DFT results

Cu [#225], atomic N_ads on the (111) face, unreconstructed (557) vicinal, 12.4 Å wide terraces bounded by close-packed A steps (square microfacets), N in mid-terrace hcp hollows with 3 bonds to terrace Cu, adsorbates 7.6 Å apart parallel to the steps / DFT (PBEsol) (remark: converged only to about 0.04 eV) / work-function shift Δφ with respect to the clean surface 0.21 eV